| Compound | Symmetry | Functional | Remark | Energy of mixing from Rb2YScSe4 and Rb2YScS4 in the P2/m structure [meV/atom] |
|---|---|---|---|---|
| monoclinic Rb2YScSe3S | Pm, monoclinic | SCAN | doubtful: it includes the strain energy of another functional's geometry | 1.579 |